Simulation summary

tetragonal YRu2Ga2B in P4/mmm, Mn incorporated on the Ru sublattice (Mn_Ru), sublattice concentration 1/8 by HSE06 => electronic DOS in a window of about ±0.4 eV centered on the Fermi energy 0.287 states/eV per atom
tetragonal YSc3Cu4 in P4/mmm by HSE06 => electronic DOS in a window of about ±0.4 eV centered on the Fermi energy 0.562 states/eV per atom
orthorhombic PtIn5 in Fmmm by HSE06 => electronic DOS in a window of about ±0.4 eV centered on the Fermi energy 0.199 states/eV per atom
tetragonal Zr2PtPdCu2In2 in P-4m2, Ni incorporated on the Cu sublattice (Ni_Cu) (site 1 of 2), sublattice concentration 1/8 by PBEsol => electronic DOS in a window of about ±0.4 eV centered on the Fermi energy 0.452 states/eV per atom
hexagonal Co2Al5 in P63/mmc by BLYP => electronic DOS in a window of about ±0.4 eV centered on the Fermi energy 0.276 states/eV per atom
Y3PdZn3Si2 in P31m, neutral Si vacancy, 27-atom cell by PBEsol => electronic DOS in a window of about ±0.4 eV centered on the Fermi energy 0.489 states/eV per atom
orthorhombic K3Pt2O4 in Cmcm by HSE06 => electronic DOS in a window of about ±0.4 eV centered on the Fermi energy 0.248 states/eV per atom
tetragonal LaAuAlGa5 in P4mm by r2SCAN => electronic DOS in a window of about ±0.4 eV centered on the Fermi energy 0.267 states/eV per atom, ΔH_mix relative to LaAuGa6 (P4/mmm) and LaAuAl6 (P4/mmm) 24.75 meV atom⁻¹
cubic MgYAu2 in Fm-3m, In incorporated on the Mg sublattice (In_Mg), sublattice concentration 1/8 by r2SCAN => electronic DOS in a window of about ±0.4 eV centered on the Fermi energy 0.479 states/eV per atom
monoclinic V6C5 in C2/m, neutral N interstitial, 33-atom cell by LDA => electronic DOS in a window of about ±0.4 eV centered on the Fermi energy 0.526 states/eV per atom
orthorhombic WTiMo2Se8 in Imm2, neutral antisite Mo on the Se sublattice (Mo_Se) (site 4 of 4), periodic cell with 24 atoms by HSE06 => electronic DOS in a window of about ±0.4 eV centered on the Fermi energy 0.088 states/eV per atom
monoclinic Zr5Sc3Fe2Co6 in C2 by PBEsol (remark: doubtful: it relaxed to a cell whose proportions differ from the given one's by over 8%) => electronic DOS in a window of about ±0.4 eV centered on the Fermi energy 0.718 states/eV per atom, spin polarization around the Fermi energy 12.52 %, maximum spin magnetic moment on a single atom 0.703 Bohr magnetons, ΔH_mix relative to Sc4FeCo3 (I4/mmm) and Zr4FeCo3 (I4/mmm) -25.16 meV atom⁻¹